TiNbGaAl in Pmmm, no. 47, (100) in-plane biaxial strain of +2%
functional: optB86b-vdW
atomic volume: 16 A^3/atom

AuSn2Sb in C2/m, no. 12
functional: HISS
atomic volume: 25 A^3/atom

CuInSiTe4 in I-4, no. 82
functional: DFT-HSE06
atomic volume: 32 A^3/atom

Li2TiN2 in P-3m1, no. 164
functional: DFT-HSE06
atomic volume: 9 A^3/atom